DFT results

Task: estimate the HISS result for Os_Ti in antiferrodistortive SrTiO₃ (net spin moment: 2 μB for charge +2, 3 μB for charge +1) (remark: depends on the cell's size; may include a distortion of the host itself; this method missed its lab check).
Answer: trap level Et − Ev (+/2+) 1.46 eV and trap depth Ec − Et (+/2+) 2.60 eV

Task: estimate the hybrid DFT (HSE06) result for interstitial H in amorphous In-Hf-Zn-O with an In:Hf:Zn atomic ratio of 3:1:2 (sample average) (remark: a learned potential made the glass; not checked against measurements; the RPA puts such levels lower in energy).
Answer: +1/-1 charge-state transition level measured downward from the CBM (each charge at its preferred site, non-hydride configurations excluded at -1) -0.63 eV

Q: What does DFT (r2SCAN) give for a Ga atom (bonded to 5 O; to 4 O without the defect; 2.67 Å from the defect) at interstitial H (charge +1; as a hydroxyl; nearest metals Ga at 2.5 Å, In at 2.6 Å, Ga at 2.6 Å, Ga at 2.7 Å and In at 2.8 Å) in amorphous In-Ga oxide (In:Ga = 1:1) (remark: such values missed their lab check; a learned potential made the glass; includes a lasting rearrangement of the glass)?
A: The ⁷¹Ga C_Q is 28.3 MHz and the EFG asymmetry parameter η is 0.54.

Task: estimate the DD-PBE0 result for H_i in a-In-Mg-O (In:Mg = 5:1) (averaged over sites) (remark: a learned potential made the glass; not checked against measurements; leaves out levels buried in the valence band, so may be too shallow; some of its traps are shallow in r2SCAN, and may ionise in a larger cell).
Answer: εKS − ε_CBM for the occupied defect state, charge -1, hydroxyl with two trapped electrons beside it -1.34 eV

Q: What does DFT-PBEsol give for m-ZrO₂ (space group P21/c) with substitutional Al at 3.12% of cation sites and H at 1.56% of anion sites (zero pressure, one Zr₃₁AlO₆₃H SQS) (remark: not checked against measurements)?
A: The shortest axis of the pseudocubic unit cell is 5.126 Å, the middle pseudocubic lattice parameter is 5.191 Å and the long-axis lattice parameter of the pseudocubic cell is 5.305 Å.

Task: estimate the LDA on r2SCAN+rVV10 geometries result for an Ir(001) top electrode / P4mm PbTiO₃(001) / SrO-terminated SrRuO₃(001) bottom electrode stack under short-circuit conditions (TiO₂-ended film 17 cation planes thick, cubic perovskite SrRuO₃ and fcc Ir in-plane matched to the film, abrupt single-domain, down-polarized state reached by spontaneous switching from up) (remark: not checked against measurements; carriers spilled into the film in r2SCAN+rVV10, so barriers and fields reflect a pinned band edge, not the interface).
Answer: through-thickness electric field in the film (positive along P, negative against it) -1.8 MV/cm

Task: estimate the DFT (r2SCAN) result for interstitial N paired with Rh substituting for Cu in Cu (Fm-3m) (supercell size: 108 sites).
Answer: Rh–N distance in the lowest-energy configuration found 1.93 Å

Task: estimate the r2SCAN+rVV10 result for the band of the antisymmetric Mo-Cl stretch of Cl bonded to Mo (one mode per cell) at the reacting site after the step O-MoCl4* + N2H4 → O-MoCl3(NHNH2)* + HCl (earlier: MoCl5 binds at O-H and loses Cl as HCl) on α-cristobalite SiO2(101) with 4.9 single silanols per nm² (1.6 nm² cell) (remark: such values missed their lab check in r2SCAN+rVV10; the product may have lower forms).
Answer: harmonic frequency ω 421 cm⁻¹

Q: What does RPBE + dilute-defect thermodynamics give for W on Si's site in WSi2 (I4/mmm) (remark: not checked against measurements; may not be converged with the cell's size)?
A: The E_f^eff (300 °C, stoichiometric) is 4.71 eV, the effective formation energy at 300 °C with 0.2 at.% excess Si is 7.29 eV and the effective formation energy at 300 °C with 0.2 at.% excess W is -0.02 eV.

Task: estimate the DD-PBE0 on HSE06 geometries result for Fe_Ge in rutile GeO₂ (charge -1, spin 5/2, about D2h symmetry, nucleus: O with 3 Ge at 1.87 to 1.89 Å, 4.37 Å from the atom with the most spin, mean of 2 alike).
Answer: isotropic part of the ¹⁷O hyperfine tensor -1.55 MHz, A_dip(¹⁷O) (A∥ = A_iso + 2A_dip) -0.27 MHz, electric quadrupole interaction constant eQV_zz/h of O-17 7.71 MHz and net spin within the atom's Voronoi cell 0.005 electrons

Q: What does HSE06 on r2SCAN geometries give for an O atom (bonded to 1 In, 1 Ga and 1 Zn; 3.41 Å from the defect) at an O vacancy holding two H (charge +2; as one H on metal and a hydroxyl; the missing O was bonded to 1 In and 2 Ga; nearest metals Ga at 1.9 Å, In at 2.1 Å, Ga at 2.5 Å, In at 3.1 Å and Ga at 3.5 Å) in amorphous In-Ga-Zn-O (In:Ga:Zn = 2:3:1) (remark: such values missed their lab check; a learned potential made the glass)?
A: The ¹⁷O NMR quadrupolar coupling parameter C_Q is -5.86 MHz.

Q: What does DFT (r2SCAN) give for an O atom (bonded to 2 Ga and 1 Zn; to 3 Ga and 1 Zn without the defect; 3.45 Å from the defect) at an O vacancy (charge +2; the missing O was bonded to 1 Ga and 2 Zn; nearest metals Zn at 1.9 Å, Ga at 2.2 Å, Zn at 2.6 Å, Ga at 3.2 Å and Ga at 3.9 Å) in amorphous Ga-Zn oxide (Ga:Zn = 1:2) (remark: not checked against measurements; a learned potential made the glass; includes a lasting rearrangement of the glass; without the cell's charged background, about 0.2 eV higher per unit of positive charge; with the core hole its sign may differ)?
A: The O 1s binding energy shift in the initial-state approximation, relative to the O mean in the pristine film is -0.50 eV and the initial-state O 1s core-level binding energy shift relative to the same atom in the defect-free structure is -0.84 eV.